Simulation summary

Within r²SCAN + T-matrix and Boltzmann transport, interstitial Au in 3C-SiC [F-43m] (charge +1, no free-carrier scattering, 1e20 defects/cm³) (remark: this method missed its lab check on dopants that give free carriers; the defect's scattering is probably a little low) is found to have an average rate of phonon scattering by defects at 2 THz from bond-stiffness changes alone of 0.12 ns⁻¹, an average rate of phonon scattering by defects at 3 THz from bond-stiffness changes alone of 0.74 ns⁻¹, an average rate of phonon scattering by defects at 4 THz from bond-stiffness changes alone of 3.2 ns⁻¹, an average rate of phonon scattering by defects at 6 THz from bond-stiffness changes alone of 42 ns⁻¹, an average rate of phonon scattering by defects at 8 THz from bond-stiffness changes alone of 160 ns⁻¹ and an average rate of phonon scattering by defects at 12 THz from bond-stiffness changes alone of 200 ns⁻¹. Within r²SCAN + T-matrix and Boltzmann transport, a Ni_B center in cubic boron nitride (charge q = 0, 2S = 3, n_def = 1×10²⁰ cm⁻³) (remark: this method missed its lab check; leaves out scattering by the defect's spin or reorientation) is found to have an average rate of phonon scattering by defects at 3 THz from bond-stiffness changes alone of 0.074 ns⁻¹, an average rate of phonon scattering by defects at 4 THz from bond-stiffness changes alone of 0.25 ns⁻¹, an average rate of phonon scattering by defects at 6 THz from bond-stiffness changes alone of 1.5 ns⁻¹, an average rate of phonon scattering by defects at 8 THz from bond-stiffness changes alone of 6.6 ns⁻¹, an average rate of phonon scattering by defects at 12 THz from bond-stiffness changes alone of 100 ns⁻¹ and an average rate of phonon scattering by defects at 16 THz from bond-stiffness changes alone of 120 ns⁻¹. A H_i center in diamond (carbon) (1×10²⁰ cm⁻³ of defects in the -1 charge state, neglecting phonon-carrier scattering) was studied in r²SCAN + T-matrix and Boltzmann transport (remark: this method missed its lab check on dopants that give free carriers), where its average rate of phonon scattering by defects at 4 THz from bond-stiffness changes alone equals 0.15 ns⁻¹, its average rate of phonon scattering by defects at 6 THz from bond-stiffness changes alone equals 0.81 ns⁻¹, its average rate of phonon scattering by defects at 8 THz from bond-stiffness changes alone equals 2.9 ns⁻¹, its average rate of phonon scattering by defects at 12 THz from bond-stiffness changes alone equals 23 ns⁻¹, its average rate of phonon scattering by defects at 16 THz from bond-stiffness changes alone equals 80 ns⁻¹ and its average rate of phonon scattering by defects at 24 THz from bond-stiffness changes alone equals 55 ns⁻¹. Within HSE06 (partly with r²SCAN force constants) + T-matrix and Boltzmann transport, a Nb_Zn center in zinc monoxide (1×10²⁰ cm⁻³ of defects in the +3 charge state, neglecting phonon-carrier scattering) (remark: the same calculation in r2SCAN missed its lab check on dopants that give free carriers; the defect's scattering is probably a little low; the change in the bonds probably reaches beyond the atoms calculated) is found to have an average rate of phonon scattering by defects at 1.5 THz from bond-stiffness changes alone of 8.5 ns⁻¹, an average rate of phonon scattering by defects at 2 THz from bond-stiffness changes alone of 32 ns⁻¹, an average rate of phonon scattering by defects at 3 THz from bond-stiffness changes alone of 120 ns⁻¹ and an average rate of phonon scattering by defects at 4 THz from bond-stiffness changes alone of 110 ns⁻¹. Within HSE06 (partly with r²SCAN force constants) + T-matrix and Boltzmann transport, Hf on Ga's site in β-Ga2O3 [C2/m] (octahedral Ga site, charge +1, no free-carrier scattering, 1e20 defects/cm³) (remark: the same calculation in r2SCAN missed its lab check on dopants that give free carriers; the defect's scattering is probably a little low) is found to have an average rate of phonon scattering by defects at 1.5 THz from bond-stiffness changes alone of 0.43 ns⁻¹, an average rate of phonon scattering by defects at 2 THz from bond-stiffness changes alone of 2.4 ns⁻¹, an average rate of phonon scattering by defects at 3 THz from bond-stiffness changes alone of 22 ns⁻¹, an average rate of phonon scattering by defects at 4 THz from bond-stiffness changes alone of 55 ns⁻¹ and an average rate of phonon scattering by defects at 6 THz from bond-stiffness changes alone of 31 ns⁻¹. An Ir_Al center in α-aluminum(III) oxide (charge state 0, 1×10²⁰ defects per cm³) was studied in HSE06 (partly with r²SCAN force constants) + T-matrix and Boltzmann transport (remark: the same calculation in r2SCAN missed its lab check), where its average rate of phonon scattering by defects at 2 THz from bond-stiffness changes alone equals 0.34 ns⁻¹, its average rate of phonon scattering by defects at 3 THz from bond-stiffness changes alone equals 1.8 ns⁻¹, its average rate of phonon scattering by defects at 4 THz from bond-stiffness changes alone equals 5.6 ns⁻¹, its average rate of phonon scattering by defects at 6 THz from bond-stiffness changes alone equals 26 ns⁻¹, its average rate of phonon scattering by defects at 8 THz from bond-stiffness changes alone equals 43 ns⁻¹ and its average rate of phonon scattering by defects at 12 THz from bond-stiffness changes alone equals 93 ns⁻¹. A W_B center in cubic boron monoarsenide [F-43m, #216] (charge state -1, off-site W (interstitial–vacancy-like), free-carrier scattering neglected, defect concentration 1×10²⁰ cm⁻³) was studied in HSE06 (partly with r²SCAN force constants) + T-matrix and Boltzmann transport (remark: the same calculation in r2SCAN missed its lab check on dopants that give free carriers; rough, as its electronic state depends on the k-points; rough, as it relaxed to another structure than r2SCAN's; that move may be an artifact of one k-point), where its average rate of phonon scattering by defects at 1.5 THz from bond-stiffness changes alone equals 1.2 ns⁻¹, its average rate of phonon scattering by defects at 2 THz from bond-stiffness changes alone equals 4.8 ns⁻¹, its average rate of phonon scattering by defects at 3 THz from bond-stiffness changes alone equals 72 ns⁻¹, its average rate of phonon scattering by defects at 4 THz from bond-stiffness changes alone equals 230 ns⁻¹, its average rate of phonon scattering by defects at 6 THz from bond-stiffness changes alone equals 170 ns⁻¹ and its average rate of phonon scattering by defects at 8 THz from bond-stiffness changes alone equals 140 ns⁻¹. Within r²SCAN + T-matrix and Boltzmann transport, a N_P center in indium monophosphide (charge state 0, 1×10²⁰ defects per cm³) (remark: this method missed its lab check) is found to have an average rate of phonon scattering by defects at 0.5 THz from bond-stiffness changes alone of 0.0052 ns⁻¹, an average rate of phonon scattering by defects at 1 THz from bond-stiffness changes alone of 0.22 ns⁻¹, an average rate of phonon scattering by defects at 1.5 THz from bond-stiffness changes alone of 3.6 ns⁻¹, an average rate of phonon scattering by defects at 2 THz from bond-stiffness changes alone of 29 ns⁻¹ and an average rate of phonon scattering by defects at 3 THz from bond-stiffness changes alone of 89 ns⁻¹. Within PBEsol (partly with r²SCAN force constants) + T-matrix and Boltzmann transport, a H_O center in IGZO [R3m, #160] (ordered structure, O site coordinated by 1 Ga and 3 Zn, +1 charge state, electron-phonon scattering neglected, defect concentration 1×10²⁰ cm⁻³) (remark: the same calculation in r2SCAN missed its lab check on dopants that give free carriers; the defect's scattering is probably a little low; the real, disordered material conducts heat much less well) is found to have an average rate of phonon scattering by defects at 0.5 THz from bond-stiffness changes alone of 0.012 ns⁻¹, an average rate of phonon scattering by defects at 1 THz from bond-stiffness changes alone of 0.21 ns⁻¹, an average rate of phonon scattering by defects at 1.5 THz from bond-stiffness changes alone of 1.6 ns⁻¹, an average rate of phonon scattering by defects at 2 THz from bond-stiffness changes alone of 20 ns⁻¹, an average rate of phonon scattering by defects at 3 THz from bond-stiffness changes alone of 71 ns⁻¹ and an average rate of phonon scattering by defects at 4 THz from bond-stiffness changes alone of 50 ns⁻¹. W on Al's site in wurtzite AlN [P63mc] (charge +1, 2 unpaired electrons, no free-carrier scattering, 1e20 defects/cm³) was studied in HSE06 (partly with r²SCAN force constants) + T-matrix and Boltzmann transport (remark: the same calculation in r2SCAN missed its lab check on dopants that give free carriers; the defect's scattering is probably a little low; leaves out scattering by the defect's spin or reorientation), where its average rate of phonon scattering by defects at 2 THz from bond-stiffness changes alone equals 0.77 ns⁻¹, its average rate of phonon scattering by defects at 3 THz from bond-stiffness changes alone equals 5.4 ns⁻¹, its average rate of phonon scattering by defects at 4 THz from bond-stiffness changes alone equals 35 ns⁻¹, its average rate of phonon scattering by defects at 6 THz from bond-stiffness changes alone equals 74 ns⁻¹, its average rate of phonon scattering by defects at 8 THz from bond-stiffness changes alone equals 71 ns⁻¹ and its average rate of phonon scattering by defects at 12 THz from bond-stiffness changes alone equals 48 ns⁻¹. Within PBEsol (partly with r²SCAN force constants) + T-matrix and Boltzmann transport, a Ti_i center in elemental silicon (defect charge +1, spin moment 3 μ_B, concentration 1·10²⁰ cm⁻³, neglecting scattering by free electrons and holes) (remark: the same calculation in r2SCAN missed its lab check on dopants that give free carriers; leaves out scattering by the defect's spin or reorientation) is found to have an average rate of phonon scattering by defects at 1 THz from bond-stiffness changes alone of 0.023 ns⁻¹, an average rate of phonon scattering by defects at 1.5 THz from bond-stiffness changes alone of 0.14 ns⁻¹, an average rate of phonon scattering by defects at 2 THz from bond-stiffness changes alone of 0.54 ns⁻¹, an average rate of phonon scattering by defects at 3 THz from bond-stiffness changes alone of 16 ns⁻¹, an average rate of phonon scattering by defects at 4 THz from bond-stiffness changes alone of 87 ns⁻¹ and an average rate of phonon scattering by defects at 6 THz from bond-stiffness changes alone of 170 ns⁻¹. Within r²SCAN + T-matrix and Boltzmann transport, an O_P center in zinc-blende boron monophosphide (1×10²⁰ cm⁻³ of defects in the +1 charge state, neglecting phonon-carrier scattering) (remark: this method missed its lab check on dopants that give free carriers) is found to have an average rate of phonon scattering by defects at 1.5 THz from bond-stiffness changes alone of 0.098 ns⁻¹, an average rate of phonon scattering by defects at 2 THz from bond-stiffness changes alone of 0.32 ns⁻¹, an average rate of phonon scattering by defects at 3 THz from bond-stiffness changes alone of 1.8 ns⁻¹, an average rate of phonon scattering by defects at 4 THz from bond-stiffness changes alone of 7.2 ns⁻¹, an average rate of phonon scattering by defects at 6 THz from bond-stiffness changes alone of 100 ns⁻¹ and an average rate of phonon scattering by defects at 8 THz from bond-stiffness changes alone of 89 ns⁻¹. Within r²SCAN + T-matrix and Boltzmann transport, a P_O center in cubic diindium trioxide (defect charge +1, P in a relaxed off-site position, scattering by free carriers excluded, 1e20 defects per cm³) (remark: this method missed its lab check on dopants that give free carriers; the defect's scattering is probably a little low) is found to have an average rate of phonon scattering by defects at 0.5 THz from bond-stiffness changes alone of 0.14 ns⁻¹, an average rate of phonon scattering by defects at 1 THz from bond-stiffness changes alone of 2.4 ns⁻¹, an average rate of phonon scattering by defects at 1.5 THz from bond-stiffness changes alone of 16 ns⁻¹, an average rate of phonon scattering by defects at 2 THz from bond-stiffness changes alone of 64 ns⁻¹, an average rate of phonon scattering by defects at 3 THz from bond-stiffness changes alone of 100 ns⁻¹ and an average rate of phonon scattering by defects at 4 THz from bond-stiffness changes alone of 92 ns⁻¹. Within r²SCAN + T-matrix and Boltzmann transport, interstitial Mg in zinc-blende GaP [F-43m] (charge +2, no free-carrier scattering, 1e20 defects/cm³) (remark: this method missed its lab check on dopants that give free carriers; the defect's scattering is probably a little low) is found to have an average rate of phonon scattering by defects at 0.5 THz from bond-stiffness changes alone of 0.0024 ns⁻¹, an average rate of phonon scattering by defects at 1 THz from bond-stiffness changes alone of 0.053 ns⁻¹, an average rate of phonon scattering by defects at 1.5 THz from bond-stiffness changes alone of 0.43 ns⁻¹, an average rate of phonon scattering by defects at 2 THz from bond-stiffness changes alone of 2.7 ns⁻¹ and an average rate of phonon scattering by defects at 3 THz from bond-stiffness changes alone of 58 ns⁻¹.